DFT results

formula	functional	remark	log10 of the forward rate constant in s⁻¹ at 200 °C, per site at unit coverages	log10 of the forward rate constant in s⁻¹ at 300 °C, per site at unit coverages	log10 of the forward rate constant in s⁻¹ at 400 °C, per site at unit coverages	base-10 logarithm of the per-site reverse rate constant in s⁻¹ at 300 °C and unit coverages
reaction CHCHCCHCHCHO* + O* → CHCHCCHCHCO* + OH* on the Rh(100) surface	harmonic transition-state theory on rev-vdW-DF2	this method missed its lab check on barriers	1.8	3.8	5.1	0.1